First-principles data

1. Co2NiAl4 [I4/mmm]: DFT-r2SCAN average volume per atom 13.0 Å3/atom